amorphous oxide with a metal composition of In:Ga:Zn = 1:2:1, Ga atom (bonded to 4 O; 3.85 Å from the defect) at an O vacancy with two H 2.2 and 4.7 Å away (charge +2; as one H on metal and a hydroxyl; the missing O was bonded to 2 In, 1 Ga and 1 Zn; the metals nearest to the vacant site are Zn at 2.0 Å, Ga at 2.1 Å, In at 2.5 Å, In at 2.9 Å and Ga at 3.2 Å)
functional: LAK on r²SCAN geometries
remark: such values missed their lab check; a learned potential made the glass; the sign means little, as η is near 1
C_Q (e²qQ/h) of ⁷¹Ga: 17.6 MHz

amorphous Ta2O5 between TiN(001) electrodes with 5.2 more O per nm², Ta atom (bonded to 5 O at 1.83 to 2.14 Å; 2.4 Å from the defect's centre; 3.3 Å into the amorphous Ta2O5 from the electrode's outer plane) at an O vacancy (1.9 Å into the amorphous Ta2O5 from the electrode's outer plane) in a stack
functional: r²SCAN
remark: one small model of the interface; a lower structure may be missing
Bader charge on Ta in the ground state: 2.95 e
electron gain on the core-hole atom in bands within about 1 eV of the Fermi level: 0.32

amorphous Al₂O₃ film on amorphous In₃GaZn₂O₈, O atom (bonded to 1 Zn at 1.84 Å, 1 Ga at 1.86 Å and 1 In at 2.17 Å; 3.8 Å from the defect's centre; 1.8 Å into the amorphous In3GaZn2O8 from the interface) at an In vacancy with added 2 H (charge -1; 2.0 Å into the amorphous In3GaZn2O8 from the interface) in a stack
functional: HSE06 ΔSCF
remark: atoms' shifts narrowly missed their lab check; one small model of the interface
EB(O 1s, with defect) − EB(O 1s, same atom without defect): -0.25 eV

vapour-phase ligand metathesis SiH₂Cl₂ + SiH₄ → 2 SiH₃Cl
functional: PW6B95-D3(BJ)//ωB97X-D3(BJ)
remark: not checked against measurements
reaction enthalpy ΔHr (298 K): 7.6 kJ mol⁻¹

HfCl₂I₂ + HI → HfClI₃ + HCl (gas-phase protonolysis)
functional: transition-state theory with Eckart tunneling on PW6B95-D3(BJ)//ωB97X-D3(BJ)
remark: the same calculation in ωB97M-V missed its lab check on rates
log10 of the high-pressure-limit rate constant (cm³ molecule⁻¹ s⁻¹) at 100 °C: -18.4
log10 of the high-pressure-limit rate constant (cm³ molecule⁻¹ s⁻¹) at 200 °C: -17.3
log10 of the high-pressure-limit rate constant (cm³ molecule⁻¹ s⁻¹) at 300 °C: -16.6
log10 of the high-pressure-limit rate constant (cm³ molecule⁻¹ s⁻¹) at 400 °C: -16.0

amorphous In-Ga-Zn oxide (In:Ga:Zn = 5:1:6), Zn atom (bonded to 5 O at 2.01 to 2.23 Å), defect-free, quenched sample 5
functional: LAK on r²SCAN geometries
remark: such values missed their lab check; a learned potential made the glass
⁶⁷Zn quadrupole coupling constant (C_Q): 13.7 MHz

cubic dysprosium(III) oxide, carbon dopant on an oxygen site, with chemical potentials relative to the elements of 0 eV for C and 0 eV for O
functional: r²SCAN with HSE06 band edges
remark: an unsure finite-size correction; the guest's 4f shell is frozen; not checked against measurements
defect formation energy at the valence band maximum (q = +6): -4.08 eV
defect formation energy at the valence band maximum (q = +5): -2.02 eV

La-doped m-ZrO₂ (P21/c), 6.25 cat% La, with 1.56% compensating O vacancies, clamped to the polar phase's (001) plane at -2% biaxial strain, in its own lowest orientation, one quasi-random Zr30La2O63 cell
functional: HSE06 on r²SCAN+rVV10 geometries
remark: not checked against measurements
ΔE vs. polar Pca21 film: -20.9 meV per formula unit

amorphous Ga-Zn oxide (Ga:Zn = 1:2), O atom (bonded to 4 Zn; 3.83 Å from the defect) at interstitial H (charge -1; as H on metal; nearest metals Zn at 1.6 Å, Zn at 1.6 Å, Ga at 3.0 Å, Zn at 3.5 Å and Zn at 3.6 Å)
functional: r²SCAN
remark: not checked against measurements; a learned potential made the glass; usually not the lowest form at this charge; includes a lasting rearrangement of the glass; without the cell's charged background, about 0.2 eV higher per unit of positive charge; with the core hole its sign may differ
ΔEB(O 1s, initial state) with respect to the pristine-film O average: -0.45 eV
initial-state O 1s core-level binding energy shift relative to the same atom in the defect-free structure: -0.01 eV

bixbyite In2O3 (space group Ia-3), Ir on In's site, on the In site with 6 O neighbours at a mean 2.18 Å, net spin 2 μB at charge +2 and 1 μB at charge +1
functional: HISS
remark: this method missed its lab check
(2+/+) CTL above the VBM: 1.46 eV
(2+/+) CTL below the CBM: 2.09 eV

BN (space group F-43m), Be on B's site next to a vacancy of N, charge +1, spin 1/2, about C3v symmetry, nucleus: B with 4 N at 1.55 to 1.57 Å, 2.57 Å from the atom with the most spin, mean of 3 alike, the higher in isotropic coupling's size of 2 such
functional: HSE
remark: in a test radical the isotropic part was over 25% off the all-electron value
¹¹B isotropic HFCC: 3.29 MHz
dipolar hyperfine coupling T of ¹¹B (A∥ = a_iso + 2T): 0.73 MHz

Si2H6 adsorbed on Si-terminated CoSi2(111) precovered with 0.7 iPr-dad per nm², 1.49 nm² cell, iPr-dad: 1,4-diisopropyl-1,4-diazabutadiene
functional: r²SCAN+rVV10//rev-vdW-DF2
remark: the same calculation in rev-vdW-DF2 missed its lab check on clean surfaces; the clean surface's cell may differ in width
change in adsorption energy relative to the clean surface (positive = weaker binding): -0.11 eV

bcc niobium metal, substitutional yttrium
functional: GGA-PBEsol
remark: this method makes the host too soft in shear; this method missed its lab check
rate of change of formation energy with (110) in-plane biaxial tensile strain: -47 meV/%
strain derivative of the defect formation energy under uniaxial tension along [100]: -29 meV/%

reaction Si2Cl6* → 2 SiCl3* on Si-terminated PtSi(011) (axes b < a < c) precovered with 3.8 CH3 per nm², 1.58 nm² cell
functional: optB88-vdW//rev-vdW-DF2
remark: the same calculation in rev-vdW-DF2 missed its lab check on clean surfaces' barriers; the path may rise further; only an estimate, as no saddle converged; further bonds break past the saddle
ETS − EIS, with the adsorbed reactant as initial state: 0.50 eV
apparent activation energy relative to the gas-phase reactant: -0.30 eV

amorphous In-Zn mixed oxide with a molar In-to-Zn ratio of 2:1, O atom (bonded to 4 In; 2.95 Å from the defect) at interstitial H (charge -1; as H on metal; nearest metals In at 1.8 Å, In at 1.9 Å, Zn at 2.6 Å, In at 3.2 Å and Zn at 3.5 Å)
functional: r²SCAN
remark: not checked against measurements; a learned potential made the glass; usually not the lowest form at this charge; without the cell's charged background, about 0.2 eV higher per unit of positive charge; with the core hole its sign may differ
ΔEB(O 1s, initial state) with respect to the pristine-film O average: 0.09 eV
initial-state O 1s core-level binding energy shift relative to the same atom in the defect-free structure: -0.05 eV

reaction Ni(tmeda)Cl2* → Ni(CH3N(CH2)CH2CH2N(CH3)CH3)Cl2* + H* on Ni/Si-terminated NiSi(111) precovered with 5.2 Cl per nm², 1.54 nm² cell, tmeda: tetramethylethylenediamine
functional: r²SCAN+rVV10//rev-vdW-DF2
remark: the same calculation in rev-vdW-DF2 missed its lab check on clean surfaces' barriers; the layer rearranges into a higher form than its reference, and a lower one may exist; the search may have missed a lower arrangement of the layer; may be bound too weakly, as this method favours another spin; it binds differently on the clean surface
transition-state destabilization relative to the clean surface, both energies referenced to the gas (positive = less stable): 1.63 eV

gaseous Rh(C5Me5)(CO), name: carbonyl(pentamethylcyclopentadienyl)rhodium
functional: G0W0@ωB97X-D3(BJ)//ωB97X-D3(BJ)
remark: not checked against measurements; a ground state's spin is unsure
ionization energy of occupied level 19, counted from the highest, degenerate levels grouped: 17.7 eV
ionization energy of occupied level 20, counted from the highest, degenerate levels grouped: 20.1 eV
ionization energy of occupied level 21, counted from the highest, degenerate levels grouped: 23.0 eV
ionization energy of occupied level 22, counted from the highest, degenerate levels grouped: 24.4 eV
ionization energy of occupied level 23, counted from the highest, degenerate levels grouped: 27.0 eV
ionization energy of occupied level 24, counted from the highest, degenerate levels grouped: 33.2 eV

m-zirconium oxide, titanium dopant on a zirconium site, net spin 1 μB at charge +1 and 0 μB at charge 0
functional: DD-r²SCAN
remark: the same atoms are lower as another defect; such values missed their lab check
effective phonon energy ħΩ in charge state +1, along the +1/0 configuration coordinate: 36 meV
relaxation energy in charge state 0, from the equilibrium geometry of charge state +1: 1.39 eV
Huang–Rhys factor on the q = 0 potential energy surface, starting from the q = +1 structure: 33
effective phonon energy ħΩ in charge state 0, along the +1/0 configuration coordinate: 38 meV
emission linewidth at 0 K for electron capture by the +1 charge state: 0.59 eV

isolated Au adatom at the A-type step (square microfacet) of Hf(0001)
functional: r²SCAN+rVV10
remark: this method missed its lab check on barriers; the slab's magnetism may be an artefact
terrace migration energy for hopping, upper terrace: 0.259 eV
Ea for hopping along the step foot: 0.486 eV
step-descent barrier by hopping, from the upper step edge: 0.509 eV
Ehrlich–Schwöbel barrier via hopping (saddle-point energy at the step minus that on the terrace): 0.396 eV
activation energy for step descent via the exchange mechanism, starting at the upper edge: 0.937 eV
Ehrlich–Schwöbel barrier via atomic exchange (saddle-point energy at the step minus that on the terrace): 0.824 eV

HfO₂/SiO₂ on a (001)-oriented silicon substrate, added O atom (bonded to 2 Si at 1.58 to 1.63 Å with an angle of 151°; 3.1 Å into the amorphous SiO2 from the SiO2/HfO2 interface nearest the channel's upper face) at interstitial O (charge -2; 3.1 Å into the amorphous SiO2 from the SiO2/HfO2 interface nearest the channel's upper face) in a stack
functional: HSE
remark: one small model of the interface; includes a wider rearrangement of the stack; atoms move off their sites
ground-state IAO charge of O: -0.92 e

a free-standing (001) film of 6 cation layers cut from antipolar orthorhombic (Pbca) Hf0.5Zr0.5O2, indexed on a 10.0 × 5.2 × 5.1 Å cell, Hf and Zr in alternate planes, at -3% biaxial strain, bare
functional: LDA on r²SCAN+rVV10 geometries
remark: not checked against measurements; it may have no barrier to the lower form; only metastable
γ_surf (mean of both faces, relative to the equally strained crystal): 2.04 J/m²
E_rel (ref. bulk m-phase, P21/c, at zero strain): 594.9 meV per cation
absolute electrostatic potential energy difference between the vacuum regions on either side of the slab: 0.00 eV

diamond-cubic Ge (space group Fd-3m), S on Ge's site next to a vacancy of Ge, at the measured lattice, charge +1, spin 1/2, about Cs symmetry, nucleus: S with 3 Ge at 2.41 Å, part of the defect, 3.95 Å from the atom with the most spin
functional: PBEsol on HSE06 geometries
remark: probably depends on the cell's size; sensitive to the k-mesh
³³S quadrupolar coupling constant CQ: 20.6 MHz
net spin within the atom's Voronoi cell: 0.005 electrons

second transition state in the aqueous cleavage of the Si-Si bond of SiHF2-SiH3 (a cluster model of silicon) by HF2⁻ with NH4⁺, 3 further explicit waters, etchant at 1 mol/L, its parts already together, associative path; at this point: Si-F forms and H transfer
functional: ωB97M-V/SMD//B3LYP-D4
Wiberg bond order (WBO) of the silicon–silicon bond to the leaving group: 0.87
IAO partial charge of the central Si: 1.38 e
IAO-derived partial atomic charge on the Si being displaced: 0.25 e
Wiberg index for the partially formed Si-F bond: 0.18

polar orthorhombic (Pca21) ZrO2 with uncompensated vacancies on 1.56% of the O sites, (001) film at -2% biaxial strain, Zr32O63 cell, uniform polarization reversal through the tetragonal structure
functional: HSE06 on r²SCAN+rVV10 geometries
calculated energy gap (at the transition state): 2.27 eV

gaseous LaCl3(CO), name: carbonyltrichlorolanthanum
functional: binary-encounter-Bethe (BEB) theory on G0W0 levels//ωB97X-D3(BJ)
remark: not checked against measurements
total electron-impact ionization cross section at 12 eV: 0.446 Å²
total electron-impact ionization cross section at 15 eV: 3.45 Å²
total electron-impact ionization cross section at 20 eV: 7.71 Å²
total electron-impact ionization cross section at 30 eV: 13.4 Å²
total electron-impact ionization cross section at 50 eV: 17.9 Å²
total electron-impact ionization cross section at 70 eV: 18.7 Å²

amorphous In-Zn mixed oxide with a molar In-to-Zn ratio of 1:2, O atom (bonded to 1 In and 3 Zn; 3.25 Å from the defect) at interstitial H (charge -1; as H on metal; nearest metals Zn at 1.6 Å, Zn at 1.7 Å, In at 2.8 Å, Zn at 2.8 Å and Zn at 3.3 Å)
functional: r²SCAN
remark: not checked against measurements; a learned potential made the glass; usually not the lowest form at this charge; without the cell's charged background, about 0.2 eV higher per unit of positive charge; with the core hole its sign may differ
ΔEB(O 1s, initial state) with respect to the pristine-film O average: -0.29 eV
initial-state O 1s core-level binding energy shift relative to the same atom in the defect-free structure: 0.00 eV

wurtzite GaN with Sr on 25% of the cation sites and Hf on 25% of the cation sites, stress-free, one quasi-random Ga24Sr12Hf12N48 cell, uniform polarization reversal through the layered hexagonal structure
functional: r²SCAN+rVV10
remark: not checked against measurements
polarization switching barrier: 193.2 meV per formula unit
E_reversed − E_initial (dopants fixed in place): -5.8 meV per formula unit
half of the polarisation reversal 2P_s along the c-axis: 99.7 μC cm⁻²

(0001)-oriented β-Si₃N₄ with surface concentrations of 6.0 × 10¹⁴ NH₂/cm² and 6.0 × 10¹⁴ NH/cm², Si atom (in Cl4Si2; bonded to Cl and Si, and to N of the surface) of the adsorbed product of the step N-Si(SiCl3)Cl2* + H → N-Si(SiCl3)Cl* + HCl (earlier: Si2Cl6 binds at N-H and loses Cl as HCl; SiCl3 = trichlorosilyl), coverage 0.67 per nm²
functional: PBEsol ΔSCF on r²SCAN+rVV10 geometries
remark: not checked against measurements; the product may have lower forms; less sure, as electrons probably drifted into a level that the hole pulls down
chemical shift ΔEb of the silicon 2p3/2 binding energy relative to silicon bonded to 3 chlorine atoms and to silicon in Si₂Cl₆ vapour: -3.75 eV

(H3Si)3N adsorbed on pristine GaN(101̄0), coverage 1.01 per nm², reacted: split into Si3NH7 (on N) and 2 × H (on Ga), 2 Si-H bonds opened
functional: r²SCAN+rVV10
remark: not checked against measurements; other products may be lower
adsorption energy with surface reaction, referenced to the gas-phase molecule (exothermic negative): -5.30 eV

pre-reactive complex in the gas-phase reaction of RhCl₃ with (CH₃)₃CNH₂ forming Rh((CH₃)₃CNH)Cl₂ and HCl, singlet
functional: ωB97X-D3(BJ)
hydrogen–chlorine distance for the bond that the reaction forms: 2.63 angstrom
Mayer bond order of the H–Cl bond formed in the reaction: 0.03

zinc and tin co-doped GaN, rocksalt phase, at 16.7% and 16.7% of the cation sites, respectively, stress-free, one quasi-random Ga32Zn8Sn8N48 cell
functional: LDA
remark: the same calculation in HSE06 missed its lab check
calculated energy gap (counting any defect levels): 0.60 eV

otherwise H-covered Ge(110), reaction CH3* + H* → CH4(g) (recombinative desorption) at two top atoms that face each other across a trough (Ge-CH3 and Sn-H), 1.36 nm² cell
functional: r²SCAN+rVV10
remark: not checked against measurements
reaction energy to the separated products: 0.92 eV
ΔE(ads. products), pre-desorption reaction energy: 0.80 eV
energy cost of desorbing the gaseous product from the surface: 0.12 eV